r2SCAN+rVV10 gives PdTe$_{4}$ [No. 10] a formation energy of -0.18 eV per atom.

r2SCAN+rVV10 gives HfSn$_{2}$O$_{6}$ [No. 136] a formation energy of -2.55 eV per atom.

DFT-r2SCAN predicts that the (100) facet of Cu$_{2}$Mn$_{3}$Se$_{4}$ [No. 215] has a surface energy of 0.43 J/m².

DFT-r2SCAN predicts that Mn3Pt2Se8 [C2/m] has a formation energy of -0.62 eV per atom.

DFT-r2SCAN gives Ga2Ge7 [P-6m2] a volume of 22.5 Å³ per atom.

DFT-r2SCAN predicts that MgB50C2 [P-4] has a net magnetic moment of 0.00 μB per atom.

r2SCAN+rVV10 gives Co$_{5}$Al$_{2}$Te$_{3}$ [No. 164] a volume of 20.9 Å³ per atom.

DFT-r2SCAN gives the (101) facet of ZnAl$_{2}$S$_{4}$ [No. 82] (remark: may be polar) a surface energy of 0.65 J/m².